Calculated properties

We ran ωB97M-V//r2SCAN+rVV10 on ZrCl4 adsorbed on Si(111), with one OH on each top Si atom (coverage 0.87 per nm², reacted: split into ZrCl3 (on O) and Cl (unbound), 1 Zr-Cl bond opened) (remark: not checked against measurements; an idealized termination; other products may be lower) and found that its reactive adsorption energy from the gas (negative if exothermic) is -1.55 eV.
We ran r2SCAN+rVV10 on PCl3 adsorbed at the bare (-111) face of monoclinic HfO2 (coverage 0.76 per nm², reacted: split into PCl2 (on Hf and O) and Cl (on Hf), 1 P-Cl bond opened) (remark: not checked against measurements; other products may be lower) and found that its reactive adsorption energy from the gas (negative if exothermic) is -3.11 eV.
We ran rev-vdW-DF2//r2SCAN+rVV10 on O3 on Cl- and NH-terminated β-Si3N4(0001) (6.0 and 6.0 per nm², respectively) (coverage 0.67 per nm², reacted: O3Cl (with Cl from the surface, on Si)) (remark: not checked against measurements; other products may be lower) and found that its reactive adsorption energy from the gas (negative if exothermic) is -0.46 eV.
We ran HSE06-D3//r2SCAN+rVV10 on SiHMe3 adsorbed on bare hexagonal La2O3(0001) (coverage 0.83 per nm², reacted: split into SiC3H9 (on O) and H (on La), 1 Si-H bond opened) (remark: not checked against measurements; other products may be lower) and found that its reactive adsorption energy from the gas (negative if exothermic) is -1.07 eV.
We ran r2SCAN+rVV10 on ClF3/GaN(0001) with NH2 and NH3 on the top-layer Ga atoms in a 3:1 ratio (coverage 0.95 per nm², reacted: split into F2Cl (unbound) and F (on N), 1 Cl-F bond opened) (remark: not checked against measurements; the slab has an unscreened polarization field; other products may be lower) and found that its reactive adsorption energy from the gas (negative if exothermic) is -2.27 eV.
We ran HSE06-D3//r2SCAN+rVV10 on HCOOH on bare wurtzite-structured ZnO(10-10) (coverage 0.75 per nm², reacted: split into CHO2 (on Zn) and H (on O), 1 O-H bond opened) (remark: other products may be lower) and found that its reactive adsorption energy from the gas (negative if exothermic) is -2.33 eV.
When SiH2Cl2-adsorbed slab of hydroxylated tetragonal SrTiO3(001), SrO-ended, with 3.3/nm² OH bridging pairs of Sr and 3.3/nm² lattice OH (coverage 0.83 per nm², reacted: split into SiH2Cl (on O and Sr) and Cl (on Sr), 1 Si-Cl bond opened) is calculated with r2SCAN+rVV10 (remark: not checked against measurements; the real surface's reconstruction is left out; the surface is metastable, as it has a lower form; other products may be lower), the reactive adsorption energy from the gas (negative if exothermic) is -2.70 eV.
We ran ωB97M-V//r2SCAN+rVV10 on HBr adsorbed at the bare (110) facet of GaSb (coverage 0.63 per nm², reacted: split into Br (on Ga) and H (on Sb), 1 Br-H bond opened) (remark: the same calculation in r2SCAN+rVV10 missed its lab check; other products may be lower) and found that its reactive adsorption energy from the gas (negative if exothermic) is -1.08 eV.
When Zr(NMe2)4 adsorbed on fluorinated anatase TiO2(101), with 5.2 terminal F and 5.2 bridging F per nm² (coverage 0.86 per nm², reacted: ZrC8H24N4F (with F from the surface, on F and Ti)) is calculated with RPBE-D3//r2SCAN+rVV10 (remark: not checked against measurements; other products may be lower), the reactive adsorption energy from the gas (negative if exothermic) is -1.74 eV.
We ran RPBE-D3//r2SCAN+rVV10 on Si2H6 adsorbed on fluorinated bixbyite In2O3(111), with 3.4 bridging F per nm² (coverage 0.56 per nm², reacted: split into 2 × SiH3 (on O), 1 Si-Si bond opened) (remark: not checked against measurements; electrons probably enter the slab's conduction band, so it's sensitive to the cell and method; other products may be lower) and found that its reactive adsorption energy from the gas (negative if exothermic) is -2.29 eV.
We ran ωB97M-V//r2SCAN+rVV10 on GaMe3 adsorbed on GaAs(110), with one OH on each top Ga and one H on each top As (coverage 0.74 per nm², reacted: split into GaC2H7O (with OH from the surface, unbound) and CH3 (on Ga), 1 Ga-C bond opened) (remark: not checked against measurements; the surface is metastable, as it has a lower form; other products may be lower) and found that its reactive adsorption energy from the gas (negative if exothermic) is -1.50 eV.